{"formula": "YZr₂Ni", "sg": "P4mm", "xc": "DFT-r2SCAN", "plasma frequency [eV]": 3.51, "rms Fermi velocity [×10⁵ m/s]": 3.84, "resistivity times mean free path [×10⁻¹⁶ Ω m²]": 15.7, "lowest plasma frequency [eV]": 2.88, "highest plasma frequency [eV]": 3.79, "resistivity times mean free path along best axis [×10⁻¹⁶ Ω m²]": 13.2}
{"formula": "LaPdSb₂", "sg": "P4/nmm", "xc": "r²SCAN+rVV10", "plasma frequency [eV]": 3.59, "rms Fermi velocity [×10⁵ m/s]": 4.15, "resistivity times mean free path [×10⁻¹⁶ Ω m²]": 18.4, "lowest plasma frequency [eV]": 1.91, "highest plasma frequency [eV]": 4.18, "resistivity times mean free path along best axis [×10⁻¹⁶ Ω m²]": 13.9}
{"formula": "Zr2ZnN", "sg": "Cmcm", "xc": "DFT-r2SCAN", "plasma frequency [eV]": 3.14, "rms Fermi velocity [×10⁵ m/s]": 3.47, "resistivity times mean free path [×10⁻¹⁶ Ω m²]": 18.5, "lowest plasma frequency [eV]": 2.32, "highest plasma frequency [eV]": 4.15, "resistivity times mean free path along best axis [×10⁻¹⁶ Ω m²]": 10.4}
{"formula": "Hf₃CoN", "sg": "Cmcm", "xc": "DFT-r2SCAN", "plasma frequency [eV]": 2.77, "rms Fermi velocity [×10⁵ m/s]": 3.68, "resistivity times mean free path [×10⁻¹⁶ Ω m²]": 24.8, "lowest plasma frequency [eV]": 2.23, "highest plasma frequency [eV]": 3.60, "resistivity times mean free path along best axis [×10⁻¹⁶ Ω m²]": 14.6}